Calculated properties

## AlCrF6 (P4/mmm), P4/mmm ordering, 33% unlike pairs
PBEsol+DMFT results
max. long-lived d moment (PM state): 2.926 μ_B
maximum instantaneous local moment of a d shell: 3.010 μ_B

## VW2Se4Te2 (P3m1)
PBEsol+DMFT results
max. long-lived d moment (PM state): 0.882 μ_B
maximum instantaneous local moment of a d shell: 2.072 μ_B
effective mass enhancement: 1.716

## VNbBr6 (P-31m)
PBEsol+DMFT results
max. long-lived d moment (PM state): 2.651 μ_B
maximum instantaneous local moment of a d shell: 2.861 μ_B

## Fe8P2Sb5As (Cm)
PBEsol+DMFT results
max. long-lived d moment (PM state): 0.758 μ_B
maximum instantaneous local moment of a d shell: 1.795 μ_B
effective mass enhancement: 2.155